{"compound": "Cu₂ZnI₄", "space_group": "P4̄2m", "method": "DFT (LDA)", "remark": "doubtful", "average electron effective mass [m0]": 0.22}
{"compound": "Sn₃SeS₅", "space_group": "P3m1", "method": "r2SCAN+D3(BJ)", "lowest zone-centre optic mode frequency (negative when imaginary) [1/cm]": 21.33}
{"compound": "HfV₃Ga₂C₂", "space_group": "P3m1", "method": "PET-OMat-S (machine-learned potential)", "C44 [GPa]": 126.0, "VRH Poisson's ratio": 0.218, "polycrystalline longitudinal elastic wave velocity v_l [km s⁻¹]": 6.071, "polycrystalline shear wave velocity [km s⁻¹]": 3.647, "elastic Debye temperature θ_D [K]": 509.1}
{"compound": "ordered In₀.₅Ga₀.₅S₀.₇₅Se₀.₂₅", "space_group": "P3m1", "method": "DFT (LDA)", "remark": "without LO-TO splitting", "top zone-centre optical mode [1/cm]": 336}
{"compound": "La4SnSe3", "space_group": "I4/mmm", "method": "DFT-HSE06", "cell volume per atom [A^3/atom]": 30.1}
{"compound": "Al₂SiO₅", "space_group": "Cmcm", "experiment": "Al2SiO5 (phase not stated): formation enthalpy = -2590.3 kJ/mol (298 K)", "method": "r2SCAN+D3(BJ)", "E_f [eV atom⁻¹]": -3.14}
{"compound": "Sn2PtSe6", "space_group": "P-31m", "method": "rev-vdW-DF2", "calculated E_gap [eV]": 0.49}
{"compound": "IO₂F", "space_group": "Cc", "system": "+1% isotropic strain within the (010) plane", "method": "r2SCAN+D3(BJ)", "remark": "doubtful: it relaxed to a cell whose proportions differ from the given one's by over 8%", "cell volume per atom [A^3/atom]": 15.8}